{"formula": "BaH2", "sg": "Pnma", "case": "(001) surface, 15.5 Å film", "xc": "GGA-PBEsol", "surface energy [J/m²]": 0.51}
{"formula": "CuPt-type GaAs₀.₅Sb₀.₅(112̄0)", "case": "8.5 Å thick layer", "xc": "DFT-LDA", "ionization energy [eV]": 4.86}
{"formula": "BiBaLi(112̄0)", "sg": "P6̄m2", "case": "12.1 Å thick layer", "xc": "GGA-PBE", "ionization energy [eV]": 2.95}
{"formula": "In₂Ca", "sg": "P6₃/mmc", "xc": "MACE-MPA-0 (machine-learned potential)", "formation energy [eV per atom]": -0.45}